1. h-BN in P63/mmc, no. 194, Mg_B–H_i center, at the measured lattice, charge +1, spin 1/2, about C1 symmetry, nucleus: N with 2 B at 1.44 Å and 1 Mg at 2.00 Å, with the most spin: r2SCAN on HSE06 geometries (remark: in a test radical the isotropic part was over 25% off the all-electron value) isotropic part of the nitrogen-14 hyperfine tensor 43.6 MHz, nitrogen-14 anisotropic hyperfine parameter (A∥ − a)/2 27.2 MHz
2. wurtzite AlN, W_Al center, charge +2, spin 1/2, about Cs symmetry, nucleus: N with 1 W at 1.96 Å and 3 Al at 1.96 Å, 1.96 Å from the atom with the most spin: HSE06 hybrid DFT isotropic part of the nitrogen-14 hyperfine tensor -2.48 MHz, nitrogen-14 anisotropic hyperfine parameter (A∥ − a)/2 3.33 MHz, ¹⁴N nuclear quadrupole coupling constant -0.82 MHz, electric field gradient asymmetry parameter 0.03, ∫(ρ↑ − ρ↓) dV over the atom's Voronoi cell 0.063 electrons, p-orbital spin population in the atom's PAW sphere 0.020 electrons